Simulation summary

[DFT (PBE)] osbornite (TiN), (001) surface plane, 14.7 Å thin film (remark: doubtful: it includes the strain energy of another functional's geometry): surface energy per unit area = 1.31 J m⁻²
[HSE06 hybrid DFT] PtZrS₂Se₂, Se-site Cl (ClSe) (next to 1 Pt and 2 Zr) in a sheet, 8.33% Cl doping (remark: doubtful): CBM depth below vacuum = 6.03 eV
[CHGNet 0.3.0 (machine-learned potential)] 1T-PdTe₂ (10-10) surface, 10.6 Å thin film: surface energy per unit area = 0.17 J m⁻²
[PET-MAD-S 1.6 (machine-learned potential)] Si₃Ge₂Sn (space group Imm2, No. 44): Hill shear modulus = 40.64 GPa, E_Hill = 102.1 GPa, Poisson's ratio from the Hill-averaged bulk and shear moduli = 0.257, empirically estimated Vickers hardness = 6.136 GPa, longitudinal sound speed in the polycrystalline material = 5.474 km s⁻¹, transverse wave speed cT in a polycrystalline solid = 3.132 km s⁻¹
[DFT (PBEsol)] GaBSb₂ (11-20) surface (space group R3m, No. 160), 8.0 Å thin film: CBM depth below vacuum = 4.39 eV
[SCAN] face-centered cubic Al (001) surface, 10.1 Å thin film (remark: doubtful: the k-mesh, or the interpolation on it, may be too coarse): electronic DOS in a window of about ±0.2 eV centered on the Fermi energy = 0.425 states/eV per atom
[DFT (PBEsol)] PdPtSe2S2 (space group P-1): hole conductivity effective mass (directional harmonic mean) = 0.673 m_0, formation energy referenced to the P21/c phases of PdSeS and PtSeS = 0.864 meV atom⁻¹
[r2SCAN meta-GGA] wurtzite MgTe (10-10) surface (space group P6₃mc, No. 186), 7.9 Å thin film: surface energy per unit area = 0.34 J m⁻²